DFT results

* S1 Se1 Sn1 (P2/m): HSE06+D3(BJ) theoretical direct band gap 1.740 eV
* Ba3 La4 Se9 (R3): r2SCAN+D3(BJ)-ATM theoretical direct band gap 2.486 eV
* Al3 Ga3 In1 N7 (R3m): HSEsol theoretical direct band gap 2.042 eV
* ordered AlAs$_{0.2}$Sb$_{0.8}$ (R3m): HSEsol theoretical direct band gap 1.134 eV
* ordered Cd$_{0.75}$Zn$_{0.25}$Se (P3m1), keeping the Cd$_3$ZnS$_4$ lattice: PBEsol theoretical direct band gap 0.842 eV
* 2H-CuAlO$_2$ (P6$_3$/mmc), -3.6% equibiaxial strain in (11$\bar{2}$0): r2SCAN+D3(BJ)-ATM theoretical direct band gap 2.720 eV
* ordered Zn$_{0.25}$Cd$_{0.75}$S$_{0.5}$Te$_{0.5}$ (Fmm2): HISS+SOC theoretical direct band gap 1.538 eV
* Si7C (P-4m2), +1% biaxial strain in the (001) plane: GFN1-xTB (tight binding) (remark: doubtful: the gap is so narrow that the bands may be crossed or inverted) theoretical direct band gap 0.051 eV
* Ga6N5P (P31m): HSE06 theoretical direct band gap 2.484 eV, hole effective mass (harmonic mean over directions) 0.470 m_0
* In3AlPAs3 (R3m), +3% uniaxial strain along [1-100]: BLYP (remark: doubtful: the gap is so narrow that the bands may be crossed or inverted) theoretical direct band gap 0.044 eV
* Bi1 Cl1 Se1 (P2$_1$/m): TASK theoretical direct band gap 2.421 eV
* Al1 Mg2 Na1 S4 (I$\bar{4}$2m), under biaxial strain of +2.4% in the (100) plane, other dimensions fixed: DSH theoretical direct band gap 5.351 eV
* F4 La1 Lu3 Te4 (Imm2): r2SCAN theoretical direct band gap 1.268 eV
* Ca6 Se8 Zr1 (Fm$\bar{3}$m): MN15-L theoretical direct band gap 2.105 eV
* Al2 Mg1 Te4 (R$\bar{3}$m): HSE06+D3(BJ) theoretical direct band gap 1.387 eV
* ordered Cs$_{0.5}$Rb$_{0.5}$ZnAs (P$\bar{3}$m1): TASK theoretical direct band gap 1.583 eV
* Sn3As4 (P-43m): HSE06 theoretical direct band gap 1.123 eV
* N2 Si1 Zn1 (I$\bar{4}$2d), at a pressure of 10 GPa: HSE06 theoretical direct band gap 4.830 eV
* Be2ZnCdSe4 (I-4): r2SCAN theoretical direct band gap 2.739 eV
* Ge4 Se1 Sn2 Te5 (P3m1): DD-r2SCANH theoretical direct band gap 0.853 eV
* Ba2 Cl1 Lu1 O3 (P4/nmm): DD-RSH-CAM theoretical direct band gap 6.492 eV
* Be1 Hg3 S4 (P$\bar{4}$3m): HSE12 theoretical direct band gap 1.847 eV, hole effective mass (harmonic mean over directions) 0.850 m_0
* tetragonal WO3 (P4/ncc), +3% uniaxial strain along [110]: DSH theoretical direct band gap 2.321 eV [experiment: unstrained WO3 (P21/c): smallest direct gap = 3.5 eV (direct optical gap, photoelectrochemical)]
* Al1 B1 N1 P1 (P3m1), -1.5% equibiaxial strain in (0001): AM05 theoretical direct band gap 1.316 eV